{"formula": "rhombohedral NiTlAsO4", "sg": "R-3, no. 148", "xc": "r2SCAN+U", "calculated band gap [eV]": 3.7}